Simulation summary

With harmonic transition-state theory on r2SCAN+rVV10//rev-vdW-DF2, we obtain for the reaction Ru(CH3)Cp(CO)2* → RuCp(CO)2* + CH3* on Ru(0001) precovered with 10.1 H per nm² (1.59 nm² cell) (remark: the same calculation in rev-vdW-DF2 missed its lab check on clean surfaces' barriers; the search may have missed a lower arrangement of the layer; may be too fast, as any rise to the separated fragments isn't counted) a log10 of the forward rate constant in s⁻¹ at 200 °C of 8.4, a log10 of the forward rate constant in s⁻¹ at 300 °C of 9.2, a log10 of the forward rate constant in s⁻¹ at 400 °C of 9.8 and a log₁₀ of the reaction probability per gas-surface collision at 300 °C, without blocking by the layer of 0.0.